Computed values

crystal, symmetry, functional, formation energy [eV/atom]
MgCeTlS3, Pnma, r²SCAN+rVV10, -1.63
CsRbNbI6, C2, r²SCAN+rVV10, -1.02
BiInTl, P-6m2, r²SCAN+rVV10, -0.01
C18H36I20N4, P-1, r²SCAN+rVV10, -0.12